Calculated properties

PET-OMAD-S (machine-learned potential) gives trigonal ordered LaAgSi0.5Sn0.5 [P3m1, no. 156] a bulk modulus of 73 GPa. DFT-PBEsol gives Al5InAs6 [P31m] a bulk modulus of 69 GPa. DFT-PBEsol gives Sc3Cu3SeS5 [P31m] a bulk modulus of 93 GPa. DFT-PBEsol predicts that HfZr3Au2 [P4mm] has a bulk modulus of 135 GPa.